- isolated Au(ads) on biaxially strained Ru(0001) (ε = −3%, compressive): r²SCAN+rVV10 shortest distance to an Ru atom at the transition state of the lowest-barrier hop 2.61 Å, h_TS of the easiest hop (zero at the clean surface's outermost atom) 2.22 Å, QTAIM (Bader) charge at the saddle point of the lowest-barrier hop -0.24 e, absolute Hirshfeld spin moment of the adatom at the saddle point of the easiest hop 0.00 Bohr magnetons